{"compound": "Cu3Au-type VPt₃", "system": "(1 1 1) slab", "method": "DFT-r2SCAN", "surface energy σ [J/m²]": 1.67}
{"compound": "o-Ni₄B₃", "system": "(1 0 1) slab, treated as non-magnetic", "method": "DFT-PBEsol", "surface energy σ [J/m²]": 2.52}
{"compound": "orthorhombic CaReO₄", "space_group": "#63", "system": "(0 1 0) slab", "method": "DFT-r2SCAN", "surface energy σ [J/m²]": 0.64}
{"compound": "monoclinic K₁₉BaO(CN₂)₈F₃", "space_group": "#8", "system": "(4 0 1̄) slab", "method": "r2SCAN+rVV10", "surface energy σ [J/m²]": 0.38}
{"compound": "rutile germania", "system": "(2 1 0) slab", "method": "DFT-r2SCAN", "surface energy σ [J/m²]": 1.42}
{"compound": "orthorhombic Ta₃W₈N₁₈", "space_group": "#38", "system": "(3 1 1) slab", "method": "DFT-r2SCAN", "surface energy σ [J/m²]": 2.35}
{"compound": "tetragonal Sc₅In₇Sn₈", "space_group": "#83", "system": "(0 0 1) slab", "method": "DFT-r2SCAN", "surface energy σ [J/m²]": 0.58}
{"compound": "tetragonal CdGaAlSe₄", "space_group": "#82", "system": "(1 0 0) slab", "method": "r2SCAN+rVV10", "surface energy σ [J/m²]": 0.63}
{"compound": "trigonal SrCo₂F₆", "space_group": "#162", "system": "(101̄1) slab", "method": "DFT-r2SCAN", "surface energy σ [J/m²]": 0.53}
{"compound": "Mg2Ni2Ta2O9", "space_group": "Pbcn", "system": "(101) surface", "method": "r2SCAN+U", "surface energy σ [J/m²]": 1.47}
{"compound": "Zr8ZnAl5", "space_group": "Cmmm", "system": "(023) surface", "method": "DFT-r2SCAN", "surface energy σ [J/m²]": 1.98}
{"compound": "rhombohedral Li₂ZrTeO₆", "space_group": "#146", "system": "(101̄7) slab", "method": "DFT-r2SCAN", "surface energy σ [J/m²]": 1.54}
{"compound": "trigonal GeSi₁₁C₁₂", "space_group": "#157", "system": "(112̄0) slab", "method": "DFT-r2SCAN", "surface energy σ [J/m²]": 2.56}
{"compound": "orthorhombic manganese aluminum", "space_group": "#51", "system": "(1 0 0) slab", "method": "DFT-r2SCAN", "surface energy σ [J/m²]": 1.56}
{"compound": "La4SeSI4", "space_group": "R-3m", "system": "(0001) surface", "method": "optB86b-vdW", "surface energy σ [J/m²]": 0.13}
{"compound": "orthorhombic V₂Si₂O₈(OH)₂·H₂O", "space_group": "#18", "system": "(0 0 1) slab", "method": "r2SCAN+U+rVV10", "surface energy σ [J/m²]": 0.34}
{"compound": "hexagonal NaSnN", "space_group": "#186", "system": "(101̄1) slab", "method": "r2SCAN+rVV10", "remark": "may be polar", "surface energy σ [J/m²]": 1.01}
{"compound": "SiHSeF", "space_group": "Pm", "system": "(100) surface", "method": "r2SCAN+rVV10", "remark": "may be polar", "surface energy σ [J/m²]": 0.17}
{"compound": "SrZn11", "space_group": "I41/amd", "system": "(100) surface", "method": "DFT-r2SCAN", "surface energy σ [J/m²]": 1.08}
{"compound": "BaSr(CN2)2", "space_group": "R-3m", "system": "(10-14) surface", "method": "DFT-r2SCAN", "surface energy σ [J/m²]": 0.30}
{"compound": "hexagonal CaPtCu₄", "space_group": "#187", "system": "(101̄0) slab", "method": "DFT-r2SCAN", "surface energy σ [J/m²]": 1.30}
{"compound": "Y3Sc3MoSb2", "space_group": "P-62m", "system": "(11-20) surface", "method": "DFT-r2SCAN", "surface energy σ [J/m²]": 1.10}
{"compound": "orthorhombic Y₂OsPtAl₂", "space_group": "#26", "system": "(0 1 0) slab", "method": "DFT-r2SCAN", "surface energy σ [J/m²]": 1.50}
{"compound": "trigonal Hf₂Pb₂N", "space_group": "#164", "system": "(0001) slab", "method": "DFT-r2SCAN", "surface energy σ [J/m²]": 0.09}
{"compound": "CuNO3", "space_group": "Cc", "system": "(11-1) surface", "method": "r2SCAN+U+rVV10", "remark": "may be polar", "surface energy σ [J/m²]": 0.34}
{"compound": "LaAg3AlTa3O12", "space_group": "R-3c", "system": "(10-14) surface", "method": "DFT-r2SCAN", "remark": "may be polar", "surface energy σ [J/m²]": 1.38}
{"compound": "trigonal Zr₂O", "space_group": "#164", "system": "(011̄2) slab", "method": "DFT-r2SCAN", "surface energy σ [J/m²]": 1.69}
{"compound": "triclinic HgIn₆Te₄", "space_group": "#2", "system": "(1 1̄ 0) slab", "method": "r2SCAN+rVV10", "remark": "perhaps lowered by a distortion", "surface energy σ [J/m²]": 0.36}
{"compound": "Cu2ZnSnS4", "space_group": "I-4", "system": "(110) surface", "method": "DFT-r2SCAN", "surface energy σ [J/m²]": 0.89}
{"compound": "C40 titanium disilicide", "space_group": "#180", "system": "(224̄3) slab", "method": "DFT-r2SCAN", "surface energy σ [J/m²]": 1.85}
{"compound": "monoclinic NaLa₂SbO₆", "space_group": "#14", "system": "(1 0 1) slab", "method": "DFT-r2SCAN", "surface energy σ [J/m²]": 1.10}
{"compound": "layered lithium niobite", "system": "(0001) slab", "method": "DFT-r2SCAN", "surface energy σ [J/m²]": 1.14}